Calculated properties

r2SCAN meta-GGA gives palladosilicide (Pd₂Si) a magnetic moment per atom of 0.00 Bohr magnetons per atom. HSE06 hybrid DFT predicts that α-SrSiO₃ (C2/c) has a magnetic moment per atom of 0.00 Bohr magnetons per atom. r2SCAN meta-GGA gives tetragonal MgBeO₂ (magnesium beryllium oxide) (I4̄2d) a magnetic moment per atom of 0.00 Bohr magnetons per atom. r²SCAN+rVV10 predicts that tetragonal PbPr₂S₄ (lead praseodymium sulfide) (I4̄2d) (remark: 4f moments left out) has a magnetic moment per atom of 0.00 Bohr magnetons per atom. r2SCAN meta-GGA gives hexagonal Ta₂CuGa₃ intermetallic (P6₃/mmc) a magnetic moment per atom of 0.00 Bohr magnetons per atom. r²SCAN+rVV10 predicts that tetragonal Al1 B1 Cu2 S4 (I4̄) has a magnetic moment per atom of 0.00 Bohr magnetons per atom. r2SCAN meta-GGA predicts that rhombohedral Zr₂MnFe₃ intermetallic (R3̄m) has a magnetic moment per atom of 1.18 Bohr magnetons per atom. HSE06 hybrid DFT predicts that monoclinic Be1 N4 Si2 Zn1 (P2₁) has a magnetic moment per atom of 0.00 Bohr magnetons per atom. r2SCAN meta-GGA predicts that Y2Zn15Ga2 (R-3m) has a magnetic moment per atom of 0.00 Bohr magnetons per atom. r²SCAN+rVV10 predicts that rocksalt ScSb (Fm3̄m) has a magnetic moment per atom of 0.00 Bohr magnetons per atom. r2SCAN meta-GGA gives monoclinic MnZr₂Se₄ (manganese zirconium selenide) (C2/m) a magnetic moment per atom of 0.00 Bohr magnetons per atom. r²SCAN+rVV10 gives monoclinic P4 Se5 (P2₁) a magnetic moment per atom of 0.00 Bohr magnetons per atom. r2SCAN meta-GGA predicts that cubic Ti₄WIr₃ intermetallic (Im3̄m) (remark: the magnetic order is undecided) has a magnetic moment per atom of 0.05 Bohr magnetons per atom. r2SCAN meta-GGA gives orthorhombic ZnZr₆N₄ (zinc zirconium nitride) (Cmcm) a magnetic moment per atom of 0.00 Bohr magnetons per atom. r²SCAN+rVV10 gives orthorhombic BaAl₂Se₄ (barium aluminum selenide) (Cccm) a magnetic moment per atom of 0.00 Bohr magnetons per atom. r2SCAN meta-GGA predicts that orthorhombic As2 Cu1 Sb1 (Pmn2₁) has a magnetic moment per atom of 0.00 Bohr magnetons per atom.